According to r²SCAN, Sr$_{3}$Pt$_{2}$Sn$_{2}$ intermetallic in Pbcm, no. 57 has a calculated energy gap including spin-orbit interaction of 0.00 eV. According to r²SCAN, LaRhPdSn$_{2}$ intermetallic in P4/nmm, no. 129 has a calculated energy gap including spin-orbit interaction of 0.00 eV. At the HSE level, AcCCl in C2/m, no. 12 shows a calculated energy gap including spin-orbit interaction of 0.00 eV. According to r²SCAN, AgPoF6 in Fm-3m has a calculated energy gap including spin-orbit interaction of 0.00 eV. According to r²SCAN, La2RuAu3Al4 in P-4m2 has a calculated energy gap including spin-orbit interaction of 0.00 eV. At the r2SCAN+rVV10 level, Ac$_{3}$RhSe$_{2}$ (actinium rhodium selenide) in Immm, no. 71 shows a calculated energy gap including spin-orbit interaction of 0.00 eV. According to HSE, Li4SmY3Te8 in R-3m (remark: 4f levels left out) has a calculated energy gap including spin-orbit interaction of 1.25 eV. According to HSE, Mg2Rh5Si2Sb in P4/mbm has a calculated energy gap including spin-orbit interaction of 0.00 eV.